Simulation summary

Within r²SCAN, MnAg3Au4 (space group I4/mmm) is found to have a calculated band-gap energy of 0.00 eV.
Within r²SCAN, Y3Ir2Sn4 (space group C2/m) is found to have an average volume of yttrium atoms by Bader partitioning of 16.9 Å^3, an average volume of iridium atoms by Bader partitioning of 24.8 Å^3 and an average volume of tin atoms by Bader partitioning of 28.0 Å^3.
Within r²SCAN, Ca2Ni2Ge (space group Fdd2) is found to have a plasma frequency ωp of 2.10 eV, a Fermi-surface rms average of vF of 2.92 ×10⁵ m/s, a ρ0 × λ of 35.9 ×10⁻¹⁶ Ω m², a lowest plasma frequency ωp of 1.27 eV, a highest plasma frequency ωp in any direction of 2.73 eV and a resistivity scaling figure of merit ρλ for the best axis of 23.2 ×10⁻¹⁶ Ω m².
Within r2SCAN+rVV10, Ca2InBi4 (space group I4/mmm) is found to have an elastic constant C11 of 84.2 GPa, an elastic constant C12 of 24.0 GPa, an elastic constant C13 of 31.1 GPa, an elastic constant C33 of 52.6 GPa, an elastic constant C44 of 15.4 GPa and an elastic constant C66 of 9.6 GPa.
Y3Ir2PdIn3 (space group P-62m) was studied in r²SCAN, where its compression modulus equals 111 GPa.
Within r²SCAN, Fr2LiIr(CN)6 (space group Fm-3m) is found to have an electron density-of-states effective mass of 0.50 mₑ, an effective DOS Nc (T = 300 K) of 8.7e+18 cm^-3, an energy difference between the first and second conduction bands of 0.17 eV, an effective mass of a hole (m*h) of 2.9 mₑ, a hole DOS effective mass of 12 mₑ and an effective density of states in the valence band at 300 K of 1e+21 cm^-3.
CsPaI6 (space group R-3m) was studied in r2SCAN+rVV10, where its mean Bader charge on cesium atoms equals 0.86 e, its mean Bader charge on protactinium atoms equals 2.14 e and its mean Bader charge on iodine atoms equals -0.50 e.
YHBr3 (space group P2/c) was studied in HSE, where its calculated min. direct gap equals 5.11 eV and its calculated energy gap including spin-orbit interaction equals 5.03 eV.
Within r²SCAN, LiY2Ir (space group Fm-3m) is found to have a plasma frequency ωp of 4.36 eV, a Fermi-surface rms average of vF of 5.50 ×10⁵ m/s and a ρ0 × λ of 14.3 ×10⁻¹⁶ Ω m².
La4SbSeS2 (space group P2/m) was studied in r2SCAN+rVV10, where its distance between the nearest lanthanum and sulfur atoms equals 2.94 Å, its distance between the nearest lanthanum and selenium atoms equals 3.11 Å and its distance between the nearest lanthanum and antimony atoms equals 3.16 Å.
Within HSE, K3Tl4InBr8 (space group R-3m) is found to have a calculated band-gap energy of 2.66 eV.
La4RuSn8 (space group Pmm2) was studied in r²SCAN, where its La-5d N(EF) per eV per La atom equals 0.64, its La-4f N(EF) per eV per La atom equals 0.089, its Ru-4d N(EF) per eV per Ru atom equals 1.47, its Sn-5s N(EF) per eV per Sn atom equals 0.038 and its Sn-5p N(EF) per eV per Sn atom equals 0.43.